Formula; Space group; Method; Remark; Enthalpy of formation [eV per atom]; experiment
ZrTiS4; R-3m, No. 166; AM05; doubtful: it includes the strain energy of another functional's geometry; -1.06; -
Li2PbSnTe4; I-4, No. 82; DFT-PBEsol; -; -0.41; -
Y4O3S3; P2/m, No. 10; DFT-r2SCAN; -; -2.89; -
HfVO4; Cmmm, No. 65; LAK; doubtful: it includes the strain energy of another functional's geometry; -3.29; -
Cs2Ge2Br3I3; Cm, No. 8; PET-OMat-S (machine-learned potential); -; -1.11; -
antimony triselenide; Pnma, No. 62; PBE+D3(BJ); -; -0.27; formation enthalpy = -127.7 kJ/mol (298 K)
BaSrZrHfO6; F-43m, No. 216; DFT-PBE; -; -3.35; -
MgZnO2; P-4m2, No. 115; DFT-PBE; -; -2.04; -